DFT results

SiCl3F adsorbed on Ni-terminated δ-Ni2Si(100) (axes b < a < c) by RPBE//rev-vdW-DF2 (remark: the same calculation in rev-vdW-DF2 missed its lab check) -> adsorption energy E_ads (negative = bound) 0.12 eV, reaction energy of formation from gaseous HF, SiH4, HCl and H2 -3.09 eV
4H-CSi, substitutional lead impurity at the silicon site, on the 2b site with 4 C neighbours at a mean 1.89 Å by r2SCAN meta-GGA -> net atomic charge of Pb from Bader analysis, defect charge state 0 1.17 e
a free-standing (001) film of 6 cation layers cut from polar orthorhombic (Pca21) Hf0.5Zr0.5O2, polar axis c, Hf and Zr in alternate planes, at -1.5% biaxial strain, bare, faces named by its polarization as cut by r²SCAN+rVV10 (remark: not checked against measurements; the film left that phase as it relaxed, and what it became depends on the search) -> mean Bader charge of the cations in cation layer 1 from the face the polarization points toward 2.59 e, mean Bader charge of the cations in cation layer 2 from the face the polarization points toward 2.65 e, mean Bader charge of the cations in cation layer 3 from the face the polarization points toward 2.65 e, mean Bader charge of the cations in cation layer 4 from the face the polarization points toward 2.65 e, mean Bader charge of the cations in cation layer 5 from the face the polarization points toward 2.65 e, mean Bader charge of the cations in cation layer 6 from the face the polarization points toward 2.59 e
reaction Ru(C6H6)(chd)* → Ru(cyclo[CCHCHCHCHCH])(chd)* + H* on Ru(0001) precovered with 10.1 H per nm², 1.59 nm² cell, chd: 1,3-cyclohexadiene by RPBE//rev-vdW-DF2 (remark: the search may have missed a lower arrangement of the layer; the reactant is unbound in this method, so this means little) -> activation energy (Ea) relative to the adsorbed reactant state 0.45 eV
layered hexagonal (held flat) GaN with Zn on 4.17% of the cation sites and O on 4.17% of the anion sites, stress-free, one quasi-random Ga46Zn2N46O2 cell by r²SCAN+rVV10 -> effective coordination number (ECN) of O 3.1, average bond length lav of O 1.939 Å
Ti_Al at the Σ5 (210)[001] STGB in L1₂ Al3Sc, one solute atom per 1.12 nm² by RPBE (remark: not checked against measurements) -> minimum segregation energy over all sites, relative to a substitutional site in bulk Al3Sc (negative if bound) -0.47 eV
tetragonal Hf0.5Zr0.5O2:Ge (P42/nmc, Ge at 6.25% of cations), clamped to the polar phase's (001) plane at 0% biaxial strain, in its own lowest orientation, one quasi-random Hf15Zr15Ge2O64 cell by r²SCAN+rVV10 (remark: not checked against measurements; the tetragonal cell is distorted, and is tetragonal only on average) -> average high-frequency dielectric constant ε∞ 4.81
B2La3N3Ni2 (space group I4/mmm, #139), r2SCAN structure by LAK -> Sharvin conductance per unit area through the (001) plane 0.286 ×10¹⁵ S/m², Sharvin conductance per unit area through the (100) plane 0.595 ×10¹⁵ S/m², Sharvin conductance per unit area through the (110) plane 0.581 ×10¹⁵ S/m², Sharvin conductance per unit area through the (101) plane 0.587 ×10¹⁵ S/m², Sharvin conductance per unit area through the (111) plane 0.577 ×10¹⁵ S/m²
a free-standing (011) film of 8 cation layers cut from polar orthorhombic (Pca21) ZrO2, polar axis c, with 3 × (O replaced by NH) on each face per 38 Å² cell by r²SCAN+rVV10 (remark: not checked against measurements; it may have no barrier to the lower form; only metastable) -> average M–(μ_3-NH) bond length at the P− surface 2.28 Å, average Bader charge qB of NH bridging 3 cations on the negatively polarised face -1.20 e, average M–(μ_2-NH2) bond length at the P− surface 2.35 Å, average Bader charge qB of NH2 bridging 2 cations on the negatively polarised face -0.66 e, mean bond length of oxygen with 3 cation neighbours on the negatively polarised face 2.17 Å, average net Bader charge of O with 3 cation neighbors at the P− surface -1.33 e
amorphous In-Ga-Zn-O (In:Ga:Zn = 3:1:1), O atom (neighbours Ga at 1.88 Å (which has 5 O), Ga at 2.06 Å (5 O), Zn at 2.16 Å (5 O), In at 2.16 Å (5 O); 3.84 Å from the defect) at interstitial H (charge -1; as H on metal; nearest metals In at 1.8 Å, In at 2.2 Å, Ga at 2.9 Å, In at 3.0 Å and Zn at 3.7 Å) by r2SCAN meta-GGA (remark: not checked against measurements; a learned potential made the glass; usually not the lowest form at this charge; includes a lasting rearrangement of the glass; without the cell's charged background, about 0.2 eV higher per unit of positive charge; with the core hole its sign may differ) -> initial-state contribution to the O 1s binding energy shift from the average over O atoms in the defect-free film -0.16 eV, initial-state O 1s core-level binding energy shift relative to the same atom in the defect-free structure -0.38 eV
amorphous In-Ga-Zn-O (In:Ga:Zn = 2:3:1), O atom (neighbours Ga at 1.85 Å (which has 4 O), In at 2.09 Å (5 O), In at 2.17 Å (5 O); 2.74 Å from the defect) at an O vacancy holding one H (charge -1; as H on metal; the missing O was bonded to 2 In, 1 Ga and 1 Zn; nearest metals In at 1.5 Å, In at 1.8 Å, In at 2.6 Å, In at 2.8 Å and Ga at 3.4 Å) by LAK ΔSCF on r²SCAN geometries (remark: not checked against measurements; a learned potential made the glass; metals trap two of the electrons, and in HSE06 such forms are almost never as stable as charge +1; without the cell's charged background, about 0.2 eV higher per unit of positive charge) -> O 1s core-level shift (CLS) from the mean O binding energy in the pristine film 0.35 eV
gas-phase dissociative electron attachment e⁻ + Ti(C5Me5)(OMe)3 → Ti(OMe)3⁻ + C5Me5 by ωB97M-V//ωB97X-D3(BJ) (remark: not checked against measurements) -> Eth (thermochemical, 0 K) 2.79 eV
gas-phase dissociative electron attachment e⁻ + WOCl4(NCMe) → WCl4(NCMe) + O⁻, NCMe: acetonitrile by B2GP-PLYP-D3(BJ)//ωB97X-D3(BJ) (remark: not checked against measurements) -> Eth (thermochemical, 0 K) 4.73 eV
gaseous OsBr3, name: osmium tribromide by PBE0-D3(BJ)//ωB97X-D3(BJ) (remark: not checked against measurements) -> IP_vert 8.73 eV, adiabatic IP 8.37 eV, vertical electron affinity 2.64 eV, AEA 2.99 eV, vertical photodetachment energy of the anion 3.51 eV
amorphous In-Ga-Zn-O (In:Ga:Zn = 1:1:2), In atom (bonded to 5 O at 2.07 to 2.22 Å), defect-free, quenched sample 3 by r²SCAN with semicore states (remark: such values missed their lab check, which had only other elements; a learned potential made the glass) -> ¹¹⁵In NMR quadrupolar coupling parameter C_Q -182 MHz
InGaZnO4 in the amorphous phase, O atom (bonded to 1 In, 1 Ga and 2 Zn; 3.08 Å from the defect) at an O vacancy holding one H (charge +1; as H on metal; the missing O was bonded to 1 Ga and 2 Zn; nearest metals Ga at 1.7 Å, Zn at 2.2 Å, Zn at 2.3 Å, Ga at 3.2 Å and Ga at 3.4 Å) by LAK on r²SCAN geometries (remark: such values missed their lab check; a learned potential made the glass) -> ¹⁷O quadrupolar coupling constant C_Q 3.63 MHz
H interstitial in amorphous In-Ga-Zn-O (In:Ga:Zn = 2:1:1), 171-atom sample no. 7 by r²SCAN + transition-state theory (remark: a learned potential made the glass; the activation energy is too high, to judge by measurements) -> base-10 logarithm of the defect diffusivity in cm²/s at 100 °C in the +1 charge state -16.3, base-10 logarithm of the defect diffusivity in cm²/s at 200 °C in the +1 charge state -13.0, base-10 logarithm of the defect diffusivity in cm²/s at 300 °C in the +1 charge state -10.9, base-10 logarithm of the defect diffusivity in cm²/s at 400 °C in the +1 charge state -9.4
ZnTe (space group F-43m), coherent twin boundary on (111), a rotation twin, under 2% tensile biaxial strain in the plane by PBEsol on r²SCAN geometries (remark: not checked against measurements) -> fault energy per unit area 14.2 mJ/m²
zinc-blende AlAs, substitutional oxygen impurity at the arsenic site, charge +1, O relaxed off the site, no free-carrier scattering by HSE06 (partly with r²SCAN force constants) + T-matrix and Boltzmann transport (remark: the same calculation in r2SCAN missed its lab check on dopants that give free carriers; the defect's scattering is probably a little low) -> κL at 300 K with 1 × 10¹⁷ defects/cm³ 99.7 W/(m·K), κL at 300 K with 1 × 10¹⁸ defects/cm³ 96.2 W/(m·K), phonon contribution to the thermal conductivity at 300 K with 1 × 10¹⁹ defects per cm³ 74.0 W/(m·K), κph (T = 300 K, N_def = 1 × 10²⁰ cm⁻³) 32.3 W/(m·K), lattice thermal conductivity at 300 K for a defect concentration of 1 × 10²¹ cm⁻³ 11.1 W/(m·K)
B7WY3 (space group Cmcm, #63), r2SCAN structure, axes a < c < b by r²SCAN+SOC -> Sharvin conductance per unit area through the (111) plane 0.121 ×10¹⁵ S/m²
gaseous HfCl3(NEt2) by PBE0-D3(BJ) -> shortest Hf–Cl bond distance between the central atom and a ligand 2.324 Å, longest Hf–Cl distance from central atom to ligand 2.337 Å, Hf-N bond length (central atom to ligand) 1.965 Å, central Hf atomic charge from intrinsic atomic orbitals 1.25 e, q_Bader(Hf), central atom 2.42 e
amorphous SiO2 with 4.1 OH per nm², etch step (*O)2SiF2 + CHF3(g) → (*O)SiF3 + *OCHF2 (CHF3 breaking the Si-O back bond; once the site has reacted with 1 HF), at the Si that starts bonded to F at 1.57, F at 1.58, O at 1.60 and O at 1.61 Å, whose 1.61 Å bond breaks, 1.45 nm² cell by r²SCAN+rVV10 (remark: one patch of a glass that a learned potential made; one site of one small amorphous model; the saddle may be that of another motion; the surface is metastable, as it has a lower form) -> difference in outward supercell dipole between the transition state and the starting surface (TS minus surface) -0.27 e Å
zero-bias junction of w-Al0.75Sc0.25N(0001) with Zr-terminated ZrN(111) on both sides, 8 cation planes thick, ordered alloy with zigzag chains of the rarer cation, rock-salt ZrN strained to fit the film, abrupt single-domain model by TASK on r²SCAN+rVV10 geometries (remark: the same calculation in HSE06 missed its lab check; a band edge is near the Fermi level in r2SCAN+rVV10, so carriers may spill into the film) -> φBn at the interface where P points from the electrode into the film 0.38 eV, electron barrier height for polarization directed toward the interface 1.77 eV, hole barrier height for polarization directed away from the interface 4.51 eV, hole SBH at the interface on the head side of the polarization vector 3.13 eV
bare W(110), reaction [C2H3O2]* + Mo(C6H6)2 → [C2H3O2]Mo(C6H6)* + C6H6 at a full inhibitor layer of acetic acid (bound by AcOH → C2H3O2* + ½ H2; 7.4 per nm²), less one molecule per cell,, 1.48 nm² cell, gas at 10 Pa by transition-state theory on optB88-vdW//r²SCAN+rVV10 (remark: not checked against measurements; a lower path may exist; a structure isn't fully relaxed; from a constrained structure, not a true saddle; the top may be a constrained point on the way into the layer; the true top may be higher; with estimated vibrations) -> log10 of the reaction probability per surface collision at 250 °C -28.3